DFT results

low quartz (SiO2), P incorporated on the Si sublattice adjacent to a vacant Si site, charge 0, spin 1/2, about C1 symmetry, nucleus: O with 1 O at 1.33 Å, part of the defect and with the most spin
functional: PBEsol on HSE06 geometries
isotropic ¹⁷O hyperfine coupling a: -17.8 MHz
axial ¹⁷O hyperfine coupling b (A∥ = a + 2b): -111 MHz
quadrupole coupling eQVzz/h of ¹⁷O: 18.9 MHz
net spin on the atom (in its Voronoi cell): 0.672 electrons

m-HfO2, Ni incorporated on the Hf sublattice, charge +1, spin 1/2, about C1 symmetry, nucleus: O with 1 Ni at 1.85 Å and 2 Hf at 2.10 to 2.14 Å, 2.55 Å from the atom with the most spin
functional: r²SCAN on HSE06 geometries
remark: a lower, rearranged state exists; the ground state is unsure; in a test radical the isotropic part was over 25% off the all-electron value
isotropic ¹⁷O hyperfine coupling a: -10.9 MHz
axial ¹⁷O hyperfine coupling b (A∥ = a + 2b): -9.33 MHz